Computed values

Co2NbGe (Fm-3m) / r2SCAN meta-GGA / total magnetic moment per atom 0.7 μ_B/atom
tetragonal In6AuPd2Rh2 (P4/mmm, #123) / DFT (PBE) / total magnetic moment per atom 0.0 μ_B/atom
hexagonal Eu3NaN (P6_3/mmc, #194) / r2SCAN meta-GGA / total magnetic moment per atom 0.0 μ_B/atom
tetragonal SrCdO4 (I4_1/a, #88) / HSE06 hybrid DFT / total magnetic moment per atom 0.0 μ_B/atom
tetragonal FeMnCu2S4 (I-42m, #121) / r2SCAN meta-GGA / total magnetic moment per atom 0.1 μ_B/atom
monoclinic NaS3 (C2/c, #15) / DFT (PBE) / total magnetic moment per atom 0.0 μ_B/atom
trigonal HgTlCsF6 (P312, #149) / r2SCAN+rVV10 / total magnetic moment per atom 0.0 μ_B/atom
monoclinic Pd2CuCl6 (P2_1/c, #14) / r2SCAN+rVV10 / total magnetic moment per atom 0.0 μ_B/atom
tetragonal InBa2Br5 (I4/mcm, #140) / r2SCAN+rVV10 / total magnetic moment per atom 0.0 μ_B/atom
monoclinic TiAlCsO4 (C2/m, #12) / DFT (PBEsol) / total magnetic moment per atom 0.0 μ_B/atom
cubic Tl12CdK3 (Fm-3, #202) / r2SCAN+rVV10 / total magnetic moment per atom 0.0 μ_B/atom
rhombohedral YAgS2 (R-3m, #166) / DFT (PBE) / total magnetic moment per atom 0.0 μ_B/atom
BOF (I-4) / r2SCAN0 / total magnetic moment per atom 0.0 μ_B/atom
TaTe4 (P4/mcc) / r2SCAN meta-GGA / total magnetic moment per atom 0.0 μ_B/atom
rhombohedral WMnZn2O6 (R3, #146) / r2SCAN+U / total magnetic moment per atom 0.0 μ_B/atom
monoclinic Fe2NaO3 (P2_1/m, #11) / r2SCAN+U / total magnetic moment per atom 0.2 μ_B/atom